Calculated properties

crystal & space group & case & method & formation energy of H_i⁺ at the VBM relative to H$_{2}$ gas [eV] \\
\hline
Cd2 O4 Si1 & Fddd, No. 70 & H in an interstitial position (H$_{\mathrm{i}}$) & r2SCAN, against HSE06's band edges & -1.65 \\
perovskite CaSnO$_{3}$ & - & H in an interstitial position (H$_{\mathrm{i}}$) & r2SCAN, against HSE06's band edges & -1.96 \\
CaCd3S4 & Pm-3m & interstitial H & r2SCAN, against HSE06's band edges & 0.24 \\